At the r2SCAN level, a (010) slab of Ni2Se (space group Cmcm) shows a surface energy of 0.07 J/m2.

According to RPBE, a (101) slab of BPd6 (space group C2/c) has a DFT-RPBE adsorption energy E_ad of molecularly adsorbed O2 of -0.59 eV.

At the HSE06 level, NNb2O5Y (space group P1) shows a calculated smallest direct band-gap energy E_g,dir of 3.75 eV, a calculated E_g^SOC of 3.74 eV, a theoretical density of 5.58 g/cc and an energy above the lowest-energy combination of other phases of 57 meV per atom.

At the PBEsol+U+V (U and V by linear response) level, pyrochlore Ir2O7Y2 (element: Ir) shows a largest atomic magnetic moment from PBEsol+U+V of 0.51 μB.

At the HSE06+D3 level, CaGeLi2Se4 (space group I-42m) shows an enthalpy of formation of -1.26 eV atom⁻¹.

According to r2SCAN, BaGe2Ru2 (space group I4/mmm) has an atomic volume of 21.3 A^3/atom.

At the r2SCAN+rVV10 level, AuSb2Sm (space group P4/nmm) shows a theoretical density of 10.02 g/cc, an energy above the lowest-energy combination of other phases of 41 meV per atom and an electronic density of states at the Fermi level N(E_F) of 0.30 per eV per atom.

According to band alignment (HSE06, as a correction to r2SCAN+rVV10), a (102) slab of stannite-type Ag2S4SnZn (against: GaAs) has a barrier height for electron injection from GaAs (HSE06) of -1.15 eV, a valence-band discontinuity ΔE_v seen by holes from GaAs (HSE06 hybrid functional) of 1.05 eV and a lowest carrier injection barrier from GaAs calculated with the HSE06 hybrid functional of -1.15 eV.

According to r2SCAN, a (20-1) slab of AuGe2O48Si21 (space group C2) (remark: may be polar) has a surface energy of 1.50 J/m2.

According to r2SCAN, a (10-11) slab of Sb3SeZr5 (space group P6_3/mcm) has a work function Φ of 3.78 eV.

At the r2SCAN level, AgLiS4SiSr (space group I-4) shows a modulus of rigidity of 23 GPa and a modulus of elasticity of 60 GPa.

At the r2SCAN level, Nb3Cr3C (space group Fd-3m) shows an atomic volume of 13.6 A^3/atom.

At the derived from HSE06, and from the study of a defect (r2SCAN, against HSE06's band edges) level, an aluminum atom occupying a titanium lattice site in Ba3O12SrTi4 (space group I4mm) shows a depth of the dopant acceptor level from the nearest band edge of 0.56 eV.

At the r2SCAN level, a (210) slab of GeNbPt (space group Pnma) shows a work function Φ of 4.68 eV.

At the r2SCAN level, AcAu2Na (space group Fm-3m) shows a theoretical density of 10.30 g/cc, an energy above the lowest-energy combination of other phases of 37 meV per atom, a cohesive energy (E_coh) of 3.51 eV atom⁻¹ and an electronic density of states at the Fermi level N(E_F) of 0.58 per eV per atom.

According to r2SCAN+rVV10, a (310) slab of β-Mn-type Al2CMo3 has a work function Φ of 4.43 eV.

At the r2SCAN level, CHf4N (space group Imma) shows a modulus of rigidity of 48 GPa and a modulus of elasticity of 131 GPa.

According to the study of adsorption in HSE06 (starting from r2SCAN's structures), the (110) surface of thortveitite (Sc2Si2O7) (space group C2/m) has a HSE06 adsorption energy of OH of 2.08 eV.

According to r2SCAN, the (130) surface of SrMg2Pd (space group Cmcm) has a work function Φ of 3.19 eV.

According to r2SCAN, Al8In (space group I4/mmm) has an enthalpy of formation of 0.09 eV atom⁻¹.

According to RPBE, the (0001) surface of Ba5Ga5Pb (space group P-6m2) has a CO adsorption energy (RPBE) of -0.57 eV.

According to r2SCAN+U, a (301) slab of perovskite CrHoO3 (remark: may be polar) has a surface energy of 1.96 J/m2.

At the r2SCAN level, a neon interstitial in B2Ta3 (space group P4/mbm) shows a binding energy for single-Ne insertion of -10.56 eV, a volume occupied by a single inserted Ne atom of 14.1 Å^3 and a change in the cell's net magnetic moment due to a single neon interstitial of 0.00 μB.

At the HSE06 level, AsNbO4 (space group Pnna) shows an electron Fermi-surface complexity factor calculated with the HSE06 hybrid functional of 1.8, a HSE06 conduction-band effective mass in the light-mass direction of 1.13 m0, a m_e* (HSE06, heaviest direction) of 1.49 m0, a minimum same-k energy spacing from the lowest conduction band to the next near the conduction band minimum in HSE06 of 0.00 eV, an assured n-type complexity factor calculated with the HSE06 hybrid functional of 1.8 and an assured DOS mass m_d* for electrons from HSE06 of 1.86 m0.